First-principles data

Pt3Cu (space group P4/mmm) (on the lattice of Au3Cu) was studied in GGA-PBEsol, where its resistivity from phonons at 300 K (in the basal plane) equals 19.23 μΩ cm, its resistivity from phonons at 300 K (along c) equals 22.76 μΩ cm, its electron-phonon coupling constant λ equals 0.614 and its electrons' mean free path at 300 K equals 4.079 nm. monoclinic Zn₂CdMgBa₂Se₆ (space group C2/m, no. 12) was studied in PET-OMat-S (machine-learned potential) (remark: without LO-TO splitting), where its highest zone-center phonon frequency equals 223 cm⁻¹.